Formula; Symmetry; Case; Functional; Remark; Result
4H-SiC; P6_3mc, No. 186; carbon-site vacancy next to phosphorus on the carbon site (V_C–P_C), most stable geometry for each charge state; HSE06 hybrid DFT; not checked against measurements; "lowest eigenvalue of the elastic dipole tensor in charge state +2, with the Fermi level at the VBM (positive for lattice expansion) 6.8 eV; median eigenvalue of Pij for q = +2 and EF = Ev (positive = lattice expansion) 11.8 eV; highest elastic dipole principal value for the defect with charge +2, Fermi level at the top of the valence band (expansion positive) 24.3 eV"
monoclinic HfO2; P21/c; Ti on Hf's site next to interstitial O, in its lowest form at each charge; r2SCAN meta-GGA; not checked against measurements; "lowest eigenvalue of the elastic dipole tensor in charge state -2, with the Fermi level at the VBM (positive for lattice expansion) -8.3 eV; median eigenvalue of Pij for q = -2 and EF = Ev (positive = lattice expansion) -5.6 eV; highest elastic dipole principal value for the defect with charge -2, Fermi level at the top of the valence band (expansion positive) 4.8 eV"